First-principles data

Crystal	System	Functional	Remark	Result
Ti3AlC(001)/m-HfO2(001)/Ti3AlC(001) stack with an interstitial Cl	1.9 Å from the outermost electrode layer at interface 1, areal density 7.5×10¹³ cm⁻²	r2SCAN	one site in one model	change in the electrode's Bader electron count caused by the defect -0.64; d_min of the Cl atom (bond to Al) 2.250 Å; atoms-in-molecules (AIM) net charge on the chlorine atom -0.92 e
substitutional Hf_Al in the a-Al2O3-based stack between Mo(110) electrodes, O excess 6.2 nm⁻²	2.3 Å from the electrode surface plane at interface 1, coordinated by 5 O, 8.9×10¹³ cm⁻²	LAK	one site in one model	change in the electrode's Bader electron count caused by the defect 0.46; atoms-in-molecules (AIM) net charge on the hafnium atom 2.62 e
Nb on Hf's site in a stack of monoclinic HfO2(010) between TiN(001) electrodes with 7.5 more O per nm²	3.0 Å from the electrode surface plane at interface 1, coordinated by 7 O, 9.4×10¹³ cm⁻²	PBEsol	one site in one model	change in the electrode's Bader electron count caused by the defect 0.34; atoms-in-molecules (AIM) net charge on the niobium atom 2.70 e
substitutional Al on the Hf site in an a-HfO2/a-SiO2 stack between TiN(001) electrodes with an excess of 1.7 O per nm²	9.3 Å from the electrode's outer plane at interface 1 (with the amorphous HfO2) and 2.9 Å from the boundary between the oxides, in the amorphous HfO2, at a site bonded to 7 O, 8.6×10¹³ per cm²	LAK	one site in one model	change in the electrode's Bader electron count caused by the defect -0.52; atoms-in-molecules (AIM) net charge on the aluminum atom 2.59 e